{"formula": "ordered Al₀.₅Ga₀.₅Sb", "sg": "P-4m2", "xc": "r²SCAN", "ΔE_mix vs. F-43m AlSb and F-43m GaSb [meV/atom]": 4.088}